Calculated properties

Within r2SCAN+rVV10, hexagonal CsNpSe₂ [P6₃/mmc, No. 194] is found to have a mean Bader basin volume (Cs) of 38.0 Å³, a mean Bader basin volume (Np) of 22.6 Å³ and a mean Bader basin volume (Se) of 37.5 Å³. Within DFT-r2SCAN, cubic IrMgNiZn [F4̄3m, No. 216] is found to have a mean Bader basin volume (Mg) of 4.8 Å³, a mean Bader basin volume (Ni) of 14.1 Å³, a mean Bader basin volume (Ir) of 23.1 Å³ and a mean Bader basin volume (Zn) of 11.4 Å³.